Calculated properties

BN (F-43m), F on N's site, charge +2, no free-carrier scattering, 1e20 defects/cm³ by HSE06 (partly with r2SCAN force constants) + T-matrix and Boltzmann transport (remark: the same calculation in r2SCAN missed its lab check on dopants that give free carriers; the defect's scattering is probably a little low) -> mean phonon-defect scattering rate (3 THz) 0.94 ns⁻¹, mean phonon-defect scattering rate (4 THz) 5.1 ns⁻¹, mean phonon-defect scattering rate (6 THz) 680 ns⁻¹, mean phonon-defect scattering rate (8 THz) 23 ns⁻¹, mean phonon-defect scattering rate (12 THz) 40 ns⁻¹, mean phonon-defect scattering rate (16 THz) 100 ns⁻¹
β-Si3N4 (P63/m), Sn on Si's site, charge -2, Sn relaxed off the site, like an interstitial beside a vacancy, no free-carrier scattering, 1e20 defects/cm³ by r2SCAN + T-matrix and Boltzmann transport (remark: this method missed its lab check on dopants that give free carriers; the defect's scattering is probably a little low; this method makes the pure crystal's conductivity far too high) -> mean phonon-defect scattering rate (2 THz) 4.1 ns⁻¹, mean phonon-defect scattering rate (3 THz) 230 ns⁻¹, mean phonon-defect scattering rate (4 THz) 78 ns⁻¹, mean phonon-defect scattering rate (6 THz) 140 ns⁻¹, mean phonon-defect scattering rate (8 THz) 190 ns⁻¹, mean phonon-defect scattering rate (12 THz) 160 ns⁻¹
β-silicon carbide, Ca_C, q = +3, S = 1/2, Ca relaxed off-site, no electron-phonon scattering, defect density 1e20 cm⁻³ by PBEsol (partly with r2SCAN force constants) + T-matrix and Boltzmann transport (remark: the same calculation in r2SCAN missed its lab check on dopants that give free carriers; the defect's scattering is probably a little low; leaves out scattering by the defect's spin or reorientation; from a small supercell, whose images affect the defect strongly) -> mean phonon-defect scattering rate (2 THz) 1.1 ns⁻¹, mean phonon-defect scattering rate (3 THz) 100 ns⁻¹, mean phonon-defect scattering rate (4 THz) 59 ns⁻¹, mean phonon-defect scattering rate (6 THz) 150 ns⁻¹, mean phonon-defect scattering rate (8 THz) 200 ns⁻¹, mean phonon-defect scattering rate (12 THz) 190 ns⁻¹
MgO (Fm-3m), Sb on Mg's site, charge +3, no free-carrier scattering, 1e20 defects/cm³ by r2SCAN + T-matrix and Boltzmann transport (remark: this method missed its lab check on dopants that give free carriers; the defect's scattering is probably a little low) -> mean phonon-defect scattering rate (2 THz) 2.2 ns⁻¹, mean phonon-defect scattering rate (3 THz) 16 ns⁻¹, mean phonon-defect scattering rate (4 THz) 120 ns⁻¹, mean phonon-defect scattering rate (6 THz) 190 ns⁻¹, mean phonon-defect scattering rate (8 THz) 150 ns⁻¹, mean phonon-defect scattering rate (12 THz) 230 ns⁻¹
zinc blende GeSi (F4̄3m), Ca_Si, chemically ordered cell, 1E20 defects/cc, each of charge -2, Ca relaxes away from the substitutional site, carrier scattering of phonons omitted by HSE06 (partly with r2SCAN force constants) + T-matrix and Boltzmann transport (remark: the same calculation in r2SCAN missed its lab check on dopants that give free carriers; from a small supercell, whose images affect the defect strongly; the real, disordered material conducts heat much less well) -> mean phonon-defect scattering rate (0.5 THz) 0.067 ns⁻¹, mean phonon-defect scattering rate (1 THz) 1.3 ns⁻¹, mean phonon-defect scattering rate (1.5 THz) 15 ns⁻¹, mean phonon-defect scattering rate (2 THz) 170 ns⁻¹, mean phonon-defect scattering rate (3 THz) 130 ns⁻¹, mean phonon-defect scattering rate (4 THz) 100 ns⁻¹
tetragonal germanium dioxide, N_O, charge-neutral paramagnetic centers with 1 unpaired electron, N_def = 1×10^20 cm^-3 by PBEsol (partly with r2SCAN force constants) + T-matrix and Boltzmann transport (remark: the same calculation in r2SCAN missed its lab check; leaves out scattering by the defect's spin or reorientation) -> mean phonon-defect scattering rate (1.5 THz) 0.055 ns⁻¹, mean phonon-defect scattering rate (2 THz) 0.18 ns⁻¹, mean phonon-defect scattering rate (3 THz) 1.1 ns⁻¹, mean phonon-defect scattering rate (4 THz) 6.5 ns⁻¹, mean phonon-defect scattering rate (6 THz) 12 ns⁻¹, mean phonon-defect scattering rate (8 THz) 9.0 ns⁻¹
germanium, Al_Ge, defects of charge -1 at 1 × 10²⁰ cm⁻³, no scattering by free electrons or holes by r2SCAN + T-matrix and Boltzmann transport (remark: this method missed its lab check on dopants that give free carriers) -> mean phonon-defect scattering rate (0.5 THz) 0.010 ns⁻¹, mean phonon-defect scattering rate (1 THz) 0.17 ns⁻¹, mean phonon-defect scattering rate (1.5 THz) 1.2 ns⁻¹, mean phonon-defect scattering rate (2 THz) 9.7 ns⁻¹, mean phonon-defect scattering rate (3 THz) 17 ns⁻¹, mean phonon-defect scattering rate (4 THz) 8.5 ns⁻¹
monoclinic gallium oxide, Zn_Ga, Ga tetrahedral site, q = -1, defect density 1e20 cm⁻³, without phonon–carrier scattering by PBEsol (partly with r2SCAN force constants) + T-matrix and Boltzmann transport (remark: the same calculation in r2SCAN missed its lab check on dopants that give free carriers; the defect's scattering is probably a little low; the longest shear waves are probably too slow) -> mean phonon-defect scattering rate (1 THz) 0.11 ns⁻¹
aluminum antimonide, B_Al, charge state 0, 1×10²⁰ defects per cm³ by HSE06 (partly with r2SCAN force constants) + T-matrix and Boltzmann transport (remark: the same calculation in r2SCAN missed its lab check) -> mean phonon-defect scattering rate (0.5 THz) 0.022 ns⁻¹, mean phonon-defect scattering rate (1 THz) 0.46 ns⁻¹, mean phonon-defect scattering rate (1.5 THz) 5.1 ns⁻¹, mean phonon-defect scattering rate (2 THz) 29 ns⁻¹, mean phonon-defect scattering rate (3 THz) 80 ns⁻¹
wurtzite ZnO (P63mc), Sn on Zn's site, charge +2, no free-carrier scattering, 1e20 defects/cm³ by PBEsol (partly with r2SCAN force constants) + T-matrix and Boltzmann transport (remark: the same calculation in r2SCAN missed its lab check on dopants that give free carriers; the defect's scattering is probably a little low; the change in the bonds probably reaches beyond the atoms calculated; the longest shear waves are probably too slow) -> mean phonon-defect scattering rate (0.5 THz) 0.056 ns⁻¹, mean phonon-defect scattering rate (1 THz) 0.84 ns⁻¹
zinc-blende GaAs (F-43m), H on As's site, charge -2, H relaxed off the site, like an interstitial beside a vacancy, no free-carrier scattering, 1e20 defects/cm³ by HSE06 (partly with r2SCAN force constants) + T-matrix and Boltzmann transport (remark: the same calculation in r2SCAN missed its lab check on dopants that give free carriers; the defect's scattering is probably a little low; from a small supercell, whose images affect the defect strongly; rough, as an atom is too loosely held to be harmonic) -> mean phonon-defect scattering rate (0.5 THz) 69 ns⁻¹, mean phonon-defect scattering rate (1 THz) 29 ns⁻¹, mean phonon-defect scattering rate (1.5 THz) 76 ns⁻¹, mean phonon-defect scattering rate (2 THz) 100 ns⁻¹, mean phonon-defect scattering rate (3 THz) 110 ns⁻¹, mean phonon-defect scattering rate (4 THz) 130 ns⁻¹
corundum (alumina), Pb_Al, defects of charge +1 at 1 × 10²⁰ cm⁻³, no scattering by free electrons or holes by r2SCAN + T-matrix and Boltzmann transport (remark: this method missed its lab check on dopants that give free carriers; the defect's scattering is probably a little low) -> mean phonon-defect scattering rate (2 THz) 7.3 ns⁻¹, mean phonon-defect scattering rate (3 THz) 290 ns⁻¹, mean phonon-defect scattering rate (4 THz) 380 ns⁻¹, mean phonon-defect scattering rate (6 THz) 91 ns⁻¹, mean phonon-defect scattering rate (8 THz) 110 ns⁻¹, mean phonon-defect scattering rate (12 THz) 160 ns⁻¹
indium arsenide, V_As, defects of charge +1 at 1 × 10²⁰ cm⁻³, no scattering by free electrons or holes by HSE06 (partly with r2SCAN force constants) + T-matrix and Boltzmann transport (remark: the same calculation in r2SCAN missed its lab check on dopants that give free carriers; the defect's scattering is probably a little low; a lower structure may have been missed; this charge state may not be the stable one) -> mean phonon-defect scattering rate (0.5 THz) 0.56 ns⁻¹, mean phonon-defect scattering rate (1 THz) 38 ns⁻¹, mean phonon-defect scattering rate (1.5 THz) 65 ns⁻¹, mean phonon-defect scattering rate (2 THz) 77 ns⁻¹
indium phosphide, Au_In, defects of charge -2 at 1 × 10²⁰ cm⁻³, no scattering by free electrons or holes by r2SCAN + T-matrix and Boltzmann transport (remark: this method missed its lab check on dopants that give free carriers; the defect's scattering is probably a little low) -> mean phonon-defect scattering rate (0.5 THz) 0.068 ns⁻¹, mean phonon-defect scattering rate (1 THz) 16 ns⁻¹, mean phonon-defect scattering rate (1.5 THz) 35 ns⁻¹, mean phonon-defect scattering rate (2 THz) 38 ns⁻¹, mean phonon-defect scattering rate (3 THz) 40 ns⁻¹
rhombohedral indium gallium zinc oxide (R3m), Si_In, modeled as ordered, q = +1 defects at 1E20/cm³, no phonon scattering by electrons or holes by r2SCAN + T-matrix and Boltzmann transport (remark: this method missed its lab check on dopants that give free carriers; the defect's scattering is probably a little low; the real, disordered material conducts heat much less well) -> mean phonon-defect scattering rate (0.5 THz) 0.016 ns⁻¹, mean phonon-defect scattering rate (1 THz) 0.25 ns⁻¹, mean phonon-defect scattering rate (1.5 THz) 1.4 ns⁻¹, mean phonon-defect scattering rate (2 THz) 3.2 ns⁻¹, mean phonon-defect scattering rate (3 THz) 41 ns⁻¹, mean phonon-defect scattering rate (4 THz) 75 ns⁻¹
diamond (carbon), Bᵢ, charge-neutral paramagnetic centers with 1 unpaired electron, N_def = 1×10^20 cm^-3 by r2SCAN + T-matrix and Boltzmann transport (remark: this method missed its lab check; leaves out scattering by the defect's spin or reorientation) -> mean phonon-defect scattering rate (4 THz) 0.64 ns⁻¹, mean phonon-defect scattering rate (6 THz) 4.3 ns⁻¹, mean phonon-defect scattering rate (8 THz) 25 ns⁻¹, mean phonon-defect scattering rate (12 THz) 170 ns⁻¹, mean phonon-defect scattering rate (16 THz) 170 ns⁻¹, mean phonon-defect scattering rate (24 THz) 120 ns⁻¹
diamond cubic Si (Fd-3m), interstitial C, charge +1, 1 unpaired electron, no free-carrier scattering, 1e20 defects/cm³ by PBEsol (partly with r2SCAN force constants) + T-matrix and Boltzmann transport (remark: the same calculation in r2SCAN missed its lab check on dopants that give free carriers; leaves out scattering by the defect's spin or reorientation; from a small supercell, whose images affect the defect strongly) -> mean phonon-defect scattering rate (1 THz) 0.70 ns⁻¹, mean phonon-defect scattering rate (1.5 THz) 6.2 ns⁻¹, mean phonon-defect scattering rate (2 THz) 85 ns⁻¹, mean phonon-defect scattering rate (3 THz) 150 ns⁻¹, mean phonon-defect scattering rate (4 THz) 98 ns⁻¹, mean phonon-defect scattering rate (6 THz) 96 ns⁻¹
indium nitride, Sb_In, defects of charge +2 at 1 × 10²⁰ cm⁻³, no scattering by free electrons or holes by HSE06 (partly with r2SCAN force constants) + T-matrix and Boltzmann transport (remark: the same calculation in r2SCAN missed its lab check on dopants that give free carriers; the defect's scattering is probably a little low) -> mean phonon-defect scattering rate (0.5 THz) 0.0051 ns⁻¹, mean phonon-defect scattering rate (1 THz) 0.088 ns⁻¹, mean phonon-defect scattering rate (1.5 THz) 0.47 ns⁻¹, mean phonon-defect scattering rate (2 THz) 1.8 ns⁻¹, mean phonon-defect scattering rate (3 THz) 20 ns⁻¹, mean phonon-defect scattering rate (4 THz) 27 ns⁻¹
aluminum arsenide, W_Al, defect charge +1, spin moment 2 μ_B, concentration 1·10²⁰ cm⁻³, neglecting scattering by free electrons and holes by HSE06 (partly with r2SCAN force constants) + T-matrix and Boltzmann transport (remark: the same calculation in r2SCAN missed its lab check on dopants that give free carriers; the defect's scattering is probably a little low; leaves out scattering by the defect's spin or reorientation) -> mean phonon-defect scattering rate (0.5 THz) 0.083 ns⁻¹, mean phonon-defect scattering rate (1 THz) 2.0 ns⁻¹, mean phonon-defect scattering rate (1.5 THz) 26 ns⁻¹, mean phonon-defect scattering rate (2 THz) 200 ns⁻¹, mean phonon-defect scattering rate (3 THz) 61 ns⁻¹, mean phonon-defect scattering rate (4 THz) 55 ns⁻¹
monoclinic HfO2 (P21/c), interstitial Li, charge +1, no free-carrier scattering, 1e20 defects/cm³ by r2SCAN + T-matrix and Boltzmann transport (remark: this method missed its lab check on dopants that give free carriers; the defect's scattering is probably a little low; the host's anharmonic force constants fit less well than usual) -> mean phonon-defect scattering rate (1.5 THz) 0.86 ns⁻¹, mean phonon-defect scattering rate (2 THz) 3.0 ns⁻¹, mean phonon-defect scattering rate (3 THz) 34 ns⁻¹, mean phonon-defect scattering rate (4 THz) 37 ns⁻¹, mean phonon-defect scattering rate (6 THz) 67 ns⁻¹, mean phonon-defect scattering rate (8 THz) 75 ns⁻¹
aluminum nitride, Cᵢ, defects of charge +2 at 1 × 10²⁰ cm⁻³, no scattering by free electrons or holes by PBEsol (partly with r2SCAN force constants) + T-matrix and Boltzmann transport (remark: the same calculation in r2SCAN missed its lab check on dopants that give free carriers; the defect's scattering is probably a little low; from a small supercell, whose images affect the defect strongly) -> mean phonon-defect scattering rate (2 THz) 1.8 ns⁻¹, mean phonon-defect scattering rate (3 THz) 14 ns⁻¹, mean phonon-defect scattering rate (4 THz) 190 ns⁻¹, mean phonon-defect scattering rate (6 THz) 200 ns⁻¹, mean phonon-defect scattering rate (8 THz) 170 ns⁻¹, mean phonon-defect scattering rate (12 THz) 120 ns⁻¹
zinc-blende AlP (F-43m), Ga on Al's site, neutral, 1e20 defects/cm³ by r2SCAN + T-matrix and Boltzmann transport (remark: this method missed its lab check) -> mean phonon-defect scattering rate (1 THz) 0.095 ns⁻¹, mean phonon-defect scattering rate (1.5 THz) 0.62 ns⁻¹, mean phonon-defect scattering rate (2 THz) 3.0 ns⁻¹, mean phonon-defect scattering rate (3 THz) 71 ns⁻¹, mean phonon-defect scattering rate (4 THz) 73 ns⁻¹, mean phonon-defect scattering rate (6 THz) 40 ns⁻¹
tetragonal rutile tin dioxide, N_O, defects of charge -1 at 1 × 10²⁰ cm⁻³, no scattering by free electrons or holes by HSE06 (partly with r2SCAN force constants) + T-matrix and Boltzmann transport (remark: the same calculation in r2SCAN missed its lab check on dopants that give free carriers; the defect's scattering is probably a little low) -> mean phonon-defect scattering rate (1.5 THz) 0.073 ns⁻¹, mean phonon-defect scattering rate (2 THz) 0.29 ns⁻¹, mean phonon-defect scattering rate (3 THz) 4.4 ns⁻¹, mean phonon-defect scattering rate (4 THz) 13 ns⁻¹, mean phonon-defect scattering rate (6 THz) 20 ns⁻¹, mean phonon-defect scattering rate (8 THz) 33 ns⁻¹
gallium phosphide, Al_Ga, charge state 0, 1×10²⁰ defects per cm³ by HSE06 (partly with r2SCAN force constants) + T-matrix and Boltzmann transport (remark: the same calculation in r2SCAN missed its lab check) -> mean phonon-defect scattering rate (0.5 THz) 0.0034 ns⁻¹, mean phonon-defect scattering rate (1 THz) 0.056 ns⁻¹, mean phonon-defect scattering rate (1.5 THz) 0.31 ns⁻¹, mean phonon-defect scattering rate (2 THz) 1.2 ns⁻¹, mean phonon-defect scattering rate (3 THz) 12 ns⁻¹